Compound & Symmetry & Theory & Remark & Theoretical E_gap [eV] & measured \\
\hline
SrCrGe & P4/nmm & GGA-PBEsol & not the ground state & 0.00 & - \\
manganese selenide & Cmc21 & B3PW91 & - & 3.64 & MnSe (NaCl type, Fm-3m): band gap = 2.5 eV \\